compound; space group; functional; mean atomic volume [Å3/atom]
AgPd2Sc4; R-3m; r2SCAN; 20.2
Ir2Mg2B; Immm; r2SCAN; 14.4
C9H13AgBr2N4S; P-1; r2SCAN+rVV10; 11.9
CH3OSCl; P2_1/c; r2SCAN+rVV10; 13.1
CoMoTiHf; P4mm; r2SCAN; 15.8
Li4ScOsO6; C2; r2SCAN; 9.4
Al3ZnMg; P2_1/m; r2SCAN; 17.5
Pd2Co; C2/m; r2SCAN; 13.8